Simulation summary

According to r2SCAN meta-GGA, Th2SiN4 [Fddd, #70] has a magnetic moment of 0.00 μB per atom.